## ZrCoZnIn (space group F-43m), neutral C interstitial, 32-atom cell, from the pure elements
DFT-r2SCAN results
formation enthalpy: 1.33 eV